Computed values

Task: estimate the ωB97M-V//r2SCAN+rVV10 result for the reaction O-[C3H9Si]* + Ru(EtCp)2 → O-Ru(EtCp)* + [C3H9Si]EtCp (Ru(EtCp)2 = bis(ethylcyclopentadienyl)ruthenium) at a full inhibitor layer of (diethylamino)trimethylsilane (bound by SiMe3(NEt2) + H* → SiC3H9* + C4H11N; 0.7 per nm²) on methylated amorphous SiO2 (a model of SiOCH), with 2.8 Si-CH3 and 1.4 OH per nm² (1.45 nm² cell) (remark: not checked against measurements; from a constrained structure, not a true saddle; one patch of a glass that a learned potential made; the slab may have a lower form).
Answer: transition-state energy (relative to the separated reactants) 3.66 eV and activation barrier (from the adsorbed state) 4.53 eV